Simulation summary

ordered Hf0.5Zr0.5O2 in Pc, La substituting for Zr (La_Zr), polar orthorhombic phase, Hf and Zr in alternate (001) planes, charge 0, spin 1/2, about C1 symmetry, nucleus: Zr with 7 O at 2.02 to 2.28 Å, 2.12 Å from the atom with the most spin
functional: DD-PBE0 on HSE06 geometries
remark: a lower, rearranged state exists; the isotropic part is numerically unsure by about 3 MHz; the isotropic part lacks core polarization
a_iso(⁹¹Zr): 15.0 MHz

monoclinic zirconia, vacancy-vacancy pair (v_O–v_O), charge +1, spin 1/2, on the O site with 4 Zr at a mean 2.21 Å and the O site with 3 Zr at a mean 2.09 Å, about C1 symmetry, nucleus: Zr with 6 O at 2.05 to 2.18 Å, 4.14 Å from the atom with the most spin
functional: DFT-HSE06
remark: hardly checked against measurements for such a metal; much of the isotropic part may be the PAW potential's error; the isotropic part is numerically unsure by about 3 MHz; the orbital term is left out, and may be large; the isotropic part lacks core polarization
a_iso(⁹¹Zr): -51.8 MHz